Bi4As2Se3 (P-3m1) by r2SCAN+D4 → total magnetic moment per atom 0.00 Bohr magnetons per atom
cubic Eu1 Ga3 Ir1 (Pm$\bar{3}$m, No. 221) by r2SCAN → total magnetic moment per atom 0.45 Bohr magnetons per atom